First-principles data

Calculations on Cu1 Pd2 Ta1 [I4/mmm] with GGA-PBEsol yield a volume of 14.3 Å³/atom.
Calculations on Au9 Bi2 In3 Sb1 [R3] (at 4 GPa) with MN15-L yield a near-Fermi-level density of states (DOS, window half-width ≈ 0.4 eV) of 0.319 states/eV per atom.
Calculations on CsAlAsH [P3m1] (+1.6% biaxial strain in the (0001) plane) with DD-r²SCANH yield a calculated electronic band gap of 2.95 eV.
With WC, we obtain for Fe1 S4 Ti2 [Fd-3m] a calculated electronic band gap of 0.00 eV.
With r²SCAN, we obtain for Cu6 In2 Sb1 Sn1 [Pmm2] a volume of 17.1 Å³/atom.
Calculations on Mn3Fe7Co2Pd2 [P4mm] with SevenNet-l3i5 (machine-learned potential) yield an elastic constant C44 of 101.9 GPa, a ν_H of 0.360, a longitudinal wave velocity of the polycrystalline aggregate of 6.283 km/s, a polycrystalline transverse sound velocity of 2.941 km/s and a Debye characteristic temperature from elastic data of 432.4 K.
Calculations on Cr2 Fe1 Ga1 N1 [P4/mmm] with r²SCAN (remark: doubtful) yield a volume of 11.9 Å³/atom.
With r²SCAN, we obtain for MgHg5Te6 [R32] a formation enthalpy of -0.21 eV per atom.
With DD-RSH-CAM, we obtain for Ni1 Pt2 Si3 Zr3 [P3m1] a calculated direct band gap of 1.569 eV.
Calculations on Au8 Nb1 Ti1 [P4/m] with MACE-MPA-0 (machine-learned potential) yield a volume of 17.6 Å³/atom.
Calculations on C6H12S2 [P-1] (at 1 GPa) with PET-MAD-S 1.6+D3(BJ) (machine-learned potential) yield a volume of 9.2 Å³/atom.
With GGA-PBEsol, we obtain for Ni4 U1 Zn1 [F-43m] (+2.4% (001) biaxial strain) a near-Fermi-level density of states (DOS, window half-width ≈ 0.2 eV) of 1.024 states/eV per atom, a strain-induced change in total energy of 10.43 meV atom⁻¹ and a half-trace of the in-plane stress tensor (compression negative) of 5.321 GPa.
Calculations on Hg3 Se4 Sn1 [I4/mmm] with r²SCAN yield a theoretical density of 8.845 g/cc, an average distance from each atom to its closest neighbor of 2.884 Å, a lattice parameter a of 5.785 Å, a unit-cell edge length c of 11.63 Å and an average distance from the Hg site to its 6 nearest neighbors of 2.902 Å.
Calculations on Ag1 Al2 Cu2 Ni3 [R3m] (same cell size and shape as Ni3AgCu2Sn2) with GGA-PBEsol yield a near-Fermi-level density of states (DOS, window half-width ≈ 0.2 eV) of 0.607 states/eV per atom.
Calculations on Al4P3Sb [P-4m2] (on the lattice of Al4As3Sb) with r²SCAN (remark: doubtful) yield a hole effective mass m_h* harmonically averaged over directions of 0.372 m0.
Calculations on Mn3 Pt1 [Pm-3m] (120° magnetic order) with LDA yield a magnetization M of 0.00 μ_B/atom.
With r²SCAN, we obtain for Cd2SiGeO6 [R-3] (R-3 order with 100% unlike pairs) a ΔE vs. R3 order of 0.690 meV atom⁻¹.
With GGA-PBEsol, we obtain for WO3 [P21/c] a lattice parameter a of 5.344 Å, a lattice parameter b of 5.302 Å, a unit-cell edge length c of 7.707 Å, a theoretical density of 7.053 g/cc, an average distance from each atom to its closest neighbor of 1.810 Å and an angle between the a and c axes of the conventional cell of 90.63 degrees. As measured, WO3 (triclinic, P-1) has a density of 7.16 g/cm³.
With PET-OMat-S (machine-learned potential), we obtain for Ga2 S1 Ti4 [C2/m] a formation enthalpy of -0.69 eV per atom.
With HSE06+D3(BJ), we obtain for S6 Se4 Sn4 V1 [P3m1] a volume of 21.9 Å³/atom.
With SevenNet-0 (machine-learned potential), we obtain for VMn2Sn [P4/mmm] an elastic constant C44 of 82.01 GPa, a ν_H of 0.300, a longitudinal wave velocity of the polycrystalline aggregate of 4.856 km/s, a polycrystalline transverse sound velocity of 2.594 km/s and a Debye characteristic temperature from elastic data of 355.5 K.
With HISS+SOC, we obtain for Co8 Nb1 Ta1 W2 [P3m1] (under uniaxial strain of -3% in the [1-100] direction) a calculated electronic band gap of 0.00 eV.
Calculations on La1 Mg1 Pd2 [R-3m] with r²SCAN yield a reflectivity R(λ = 589 nm) of 50.29 %, an index of refraction at 589 nm of 2.012, a k (589 nm) of 2.668, an index of refraction at 193 nm of 0.996 and a k (193 nm) of 1.734.
With r²SCAN, we obtain for Co4 La1 Na1 O8 [F-43m] a formation enthalpy of -1.75 eV per atom.
Calculations on C7Br9N [Fdd2] with r²SCAN+D3(BJ) (remark: doubtful) yield an effective mass of electrons of 3.49 m0.
Calculations on C15 PuNi2 with GGA-PBEsol yield an electron spin polarization in an energy window around E_F of 80.97 % and a largest atomic spin magnetic moment of 4.566 μ_B.
Calculations on F6 Mo1 Ni1 [R-3] with GGA-PBEsol yield a Voigt–Reuss–Hill shear modulus of 27.06 GPa, a VRH-averaged elastic modulus E of 63.33 GPa, an elastic constant C11 of 56.69 GPa, an elastic constant C12 of -0.27 GPa, an elastic constant C13 of 29.94 GPa and an elastic constant C33 of 90.11 GPa.
With GGA-PBEsol, we obtain for Eu2PtCuAl4 [Amm2] a minimum optical phonon frequency ω_min at the Γ point (imaginary modes negative) of 82.38 cm-1.
With r²SCAN+rVV10, we obtain for alpha-germanium monoselenide [Pnma] (-3% (001) biaxial strain) a strain-induced change in total energy of 7.701 meV atom⁻¹ and a half-trace of the in-plane stress tensor (compression negative) of -1.846 GPa.
Calculations on Ga3Al4P6As [R3m] (+1.2% biaxial strain in the (0001) plane) with MACE-MPA-0 (machine-learned potential) yield a strain-induced change in total energy of 3.459 meV atom⁻¹ and a half-trace of the in-plane stress tensor (compression negative) of 2.154 GPa.
With r²SCAN, we obtain for FeSbO4 (iron(III) antimonate) [I4_1md] a volume of 11.0 Å³/atom.
Calculations on Al1 Ga3 O14 Sn4 [P1] with GGA-PBEsol yield a volume of 13.5 Å³/atom.